rhombohedral scandium gallium magnesium oxide ScGaMgO4 [R3m] by MACE-MPA-0 (machine-learned potential) → VRH shear modulus G 63.47 GPa, E_Hill 167.3 GPa, C11 241.7 GPa, C12 124.1 GPa, C13 104.9 GPa, C33 229.9 GPa
monoclinic In2V2O3S3 [C2], +1.6% (001) biaxial strain, out-of-plane dimension fixed by CHGNet 0.3.0 (machine-learned potential) → strain energy per atom 3.248 meV per atom, ⟨σ∥⟩ (tension positive) 1.887 GPa
rhombohedral thallium copper oxide TlCu3O2 [R-3m] by GGA-PBEsol (remark: doubtful) → lattice parameter c 10.04 Å, average nearest-neighbor distance at the 2-coordinate Tl site 2.612 Å
cubic Li-Rh-Al compound Li2RhAl [F-43m], ε_[110] = +3.6%, uniaxial by r²SCAN → N(E) within ~0.2 eV of EF 0.320 states/eV per atom, average Fermi velocity 7.996 10⁵ m/s, uniaxial tensile stress (negative in compression) 4.388 GPa